{"formula": "low-density a-InGaZnO4 (ρ = 5.53 g/cm³)", "case": "O atom (bonded to 1 In, 1 Ga and 1 Zn; 3.34 Å from the defect) at an O vacancy holding one H (charge -1; as H on metal; the missing O was bonded to 4 In; nearest metals In at 1.9 Å, In at 2.0 Å, In at 2.5 Å, In at 2.7 Å and Ga at 3.6 Å)", "xc": "HSE06 on r²SCAN geometries", "remark": "such values missed their lab check; a learned potential made the glass; metals trap two of the electrons, and in HSE06 such forms are almost never as stable as charge +1; includes a lasting rearrangement of the glass", "oxygen-17 quadrupolar coupling C_Q [MHz]": 5.69}